Crystal & Space group & Case & Functional & Result \\
\hline
trigonal Ca$_{2}$PbBr$_{6}$ & P-3m1, #164 & - & DFT-HSE06 & computed band gap 4.07 eV \\
trigonal Sr$_{3}$Zr$_{2}$NbO$_{9}$ & P-3m1, #164 & +2.25% uniaxial strain along [11-20] & DFT-r2SCAN & volume 14.0 Å³/atom \\